Simulation summary

Formula & Space group & Case & Theory & Calculated widest gap in the density of states around E_F [eV] & Calculated ε(lowest unoccupied) − ε(highest occupied) [eV] \\
\hline
Cd3Zn4Te7 & P1 & In_Cd center (site 2 of 3), 1 in every 6 substituted & HSE06 & 1.331 & 0.000 \\